Calculations on In3Al4P4As3 (R3m) with AK13 yield a hole mass (harmonic mean over directions) of 0.396 m_e.
Calculations on ScGeSbS4 (R3m, rhombohedral) with rVV10 yield a lowest optical phonon at the zone centre (negative if imaginary) of 40.40 cm⁻¹.
Calculations on 1T-titanium(IV) sulfide (+1% uniaxial strain along [11-20]) with GFN1-xTB (tight binding) (remark: doubtful: it relaxed to a cell whose proportions differ from the given one's by over 8%) yield a lowest optical phonon at the zone centre (negative if imaginary) of 223.7 cm⁻¹.
Calculations on wurtzite beryllium telluride (P63mc, hexagonal) with PET-MAD-S 1.6 (machine-learned potential) yield a volume of 22.7 Å³/atom.